Calculated properties

β-Si3N4 (P63/m), Hf on Si's site, charge -1, spin 1/2, about Cs symmetry, nucleus: N with 2 Si at 1.65 to 1.68 Å and 1 Hf at 2.00 Å, 2.0 Å from the atom with the most spin, mean of 2 alike; DD-PBE0 on HSE06 geometries; ¹⁴N isotropic hyperfine coupling constant 6.05 MHz; axial part b of the ¹⁴N hyperfine interaction (A∥ = a_iso + 2b) 1.23 MHz; ¹⁴N NQCC 1.37 MHz; net unpaired spin inside the atomic Voronoi polyhedron 0.045 electrons